DFT results

V2NbC2 (C2/c) | TM (remark: doubtful: it includes the strain energy of another functional's geometry) | formation energy: -0.57 eV per atom
YAgS2 (P2/m) | r2SCAN (remark: doubtful) | electron effective mass m*: 0.82 m_e
alpha-PbO2-type tin dioxide (Pbcn), +5.4% [010]/[100] shear strain | r2SCAN | minimum optical phonon frequency ω_min at the Γ point (imaginary modes negative): 141.3 cm-1 | orientationally averaged electronic relative permittivity εr,∞: 4.227 | n_avg (long-wavelength limit, mean over directions): 2.056 [observed: unstrained SnO2 (P42/mnm): refractive index 2 (mean index); unstrained SnO2 (rutile, P42/mnm): electronic permittivity 3.9]
B1 In1 Li2 S4 (I4̄) | WC (remark: doubtful) | harmonic mean of the directional hole effective masses: 1.145 m_e
Sb3 Sc1 Se2 Te4 (R3m) | r2SCAN+D3(BJ) | volume per atom: 30.0 Å³ per atom
Nb1 Ta2 W4 (R3̄m) | WC | DOS within ~0.2 eV of EF: 0.548 states/eV per atom
Tl2MoO2S2 (C2/c) | r2SCAN | harmonic mean of the directional hole effective masses: 1.025 m_e
Na2 O6 Os1 Sr1 (Fm3̄m) | MACE-MPA-0 (machine-learned potential) | formation energy: -1.69 eV per atom
Ta4NiPd5 (Cmmm) | r2SCAN+rVV10 | volume per atom: 15.3 Å³ per atom
Cd3 Hg1 S2 Se2 (R3m) | r2SCAN | volume per atom: 27.2 Å³ per atom
Na3SbS2Se2 (Fmm2) | r2SCAN | volume per atom: 25.1 Å³ per atom
Ca1 N1 Sb1 (P2₁/m) | HSE06 | volume per atom: 20.7 Å³ per atom